Computed values

* CaLaPd in Cmcm: r2SCAN+rVV10 density of states within about 0.2 eV of the Fermi level 0.814 states/eV per atom
* ScLaAl2Si2 in P-3m1: DFT-r2SCAN (remark: doubtful) Drude plasma energy (in the basal plane) 3.151 eV
* TiIr2Zn in P4/mmm: DFT-HSE06 (remark: doubtful: it includes the strain energy of another functional's geometry) energy of formation -0.81 eV/atom
* Ca2TiPbO6 in Fm-3m: DFT (LDA) (remark: doubtful: it includes the strain energy of another functional's geometry) energy of formation -2.64 eV/atom